{"formula": "La-Pb compound LaPb", "sg": "#141", "xc": "LDA", "volume [Å³/atom]": 30}